Calculated properties

YRhGe2(001) surface (space group Immm) (terminated by 2 Y, with 2 Ge beneath) was studied in r2SCAN meta-GGA, where its work function equals 2.48 eV.